Computed values

interfacial N dangling bond backed by three Ga, with F added, in SiO2 on the polar faces of Al0.25Ga0.75N, 1.1 Å into the Al0.25Ga0.75N from interface 2, the N face, (000-1), of Al0.25Ga0.75N against SiO2 | r²SCAN (remark: one site in one model; the site was built around H, so may be tight; a lower structure may be missing; not checked against measurements) | binding energy (positive if bound) relative to interstitial F 4.8 Å into the Al0.25Ga0.75N, Fermi level at mid-gap of Al0.25Ga0.75N: 0.69 eV